Ba₂Ta₂O₇ [Imma, #74] was studied in DD-r2SCANH with spin-orbit coupling, where its smallest vertical gap relative to the band gap Eg, both from DD-r2SCANH equals 0.19 eV.

Within r2SCAN meta-GGA, Ag₄HgGe₂S₇ [Cc, #9] is found to have a G-modulus of 14 GPa and an E of 39 GPa.

Within r2SCAN meta-GGA, the (0001) surface of Ta2Al2C [P-3m1] (slab: large) is found to have an E_ads(F) from r2SCAN of -2.166 eV.

Y₄CoTe [Pnma, #62] was studied in r2SCAN+rVV10, where its V/N equals 26 Å³/atom.

The (11-20) surface of LaMo6S8 [R-3] was studied in r2SCAN meta-GGA, where its adsorption energy of intact CH₄ (r²SCAN) equals -0.24 eV.

Within r2SCAN+rVV10, LiScBr₄ [P2/c, #13] is found to have a theoretical density of 3.86 g/cm3, a decomposition energy ΔEd (compound minus competing phases) of 2 meV per atom and an atomisation energy per atom of 3.84 eV per atom.

PdIrO₄ [P2/m, #10] was studied in r2SCAN meta-GGA, where its theoretical density equals 9.41 g/cm3, its decomposition energy ΔEd (compound minus competing phases) equals -20 meV per atom, its atomisation energy per atom equals 4.48 eV per atom and its D(EF) equals 0.18 per eV per atom.

Within r2SCAN, against HSE06's band edges, Ti-site vanadium in cubic SrTiO₃ [Pm3̄m, #221] is found to have a donor transition level below the conduction band minimum of 1.03 eV, an acceptor ionization energy of 2.70 eV and an ionisation energy of the defect's deepest level with respect to the closer band edge of 1.03 eV.

La₅Al₂ [Ibam, #72] was studied in r2SCAN meta-GGA, where its formation energy from the elements equals -0.2 eV per atom.

Ta2FeAl3 [P63/mmc] was studied in r2SCAN meta-GGA, where its elongation of the equilibrium crystal shape equals 1.16, its flatness of the equilibrium crystal shape equals 1, its surface area fraction of the dominant form on the equilibrium crystal shape equals 28 %, its average surface energy of the equilibrium crystal shape equals 2.331 J/m2, its formation energy of a 5 nm nanoparticle equals -0.104 eV per atom and its sphericity (Wulff construction) equals 0.97.

Within r2SCAN0, Sr₂₆InO₂₇ [Fm3̄m, #225] (remark: the magnetic order is undecided) is found to have a magnetization M of 0.0 μ_B/atom.

Within r2SCAN+U, a neutral O vacancy in perovskite TmCrO₃ (remark: 4f moments left out) is found to have a total magnetic moment change ΔM upon vacancy formation of 0.00 μB.